formula & symmetry & theory & formation enthalpy [eV atom⁻¹] \\
\hline
Ta5Sb4 & I4/m & r2SCAN & -0.2 \\
Fr2Np(AsO4)2 & I41/amd & r2SCAN+U & -2.2 \\
Y$_{2}$Rh$_{3}$Ga$_{9}$ & Cmcm & r2SCAN & -0.8 \\
PbGe$_{4}$Se$_{5}$ & C2/m & r2SCAN & -0.2 \\
CoNi$_{2}$Ir$_{8}$ & C2/m & r2SCAN & 0.0 \\
Nd2Ti4O11 & C2/c & r2SCAN & -3.5 \\
CuMnWO$_{6}$ & P4$_{2}$nm & r2SCAN+U & -1.7 \\
RbCdRhF$_{6}$ & Imma & r2SCAN & -2.3 \\
Sc$_{3}$Ir$_{2}$PdSn$_{3}$ & P-62m & r2SCAN & -0.9 \\
CaAgZn$_{2}$Ga$_{2}$ & P-3m1 & r2SCAN & -0.3 \\
C$_{2}$H$_{14}$N$_{2}$Nd$_{2}$O$_{16}$S$_{4}$ & P2$_{1}$/c & r2SCAN+rVV10 & -1.4 \\
Zr$_{2}$PdGa$_{3}$ & Cm & r2SCAN & -0.7 \\